## triclinic CuTa<sub>2</sub>O<sub>6</sub>(001) slab [P-1, #2], slab thickness = 5.9 Å
rMS-RPBEl results
remark: not the ground state
electron affinity: 3.43 eV

## La5Ir2Zn5, (100) film, about 12 Å thick (on the ordered crystal's own axes)
hybrid DFT (HSE06) results
electronic density of states near the Fermi level (within about 0.2 eV): 0.668 states/eV per atom